Simulation summary

At the r2SCAN level, K2Pd4P3 in I-4m2 shows a formation energy per atom of -0.4 eV/atom. According to r²SCAN+U, Fe7O4(PO4)4 in P-1 has a formation energy per atom of -2.1 eV/atom. According to r2SCAN, Nd3NiTe in P2_1/m has a formation energy per atom of -0.8 eV/atom. At the HSE06 level, Zn3BeTe4 in P-43m shows a formation energy per atom of -0.6 eV/atom.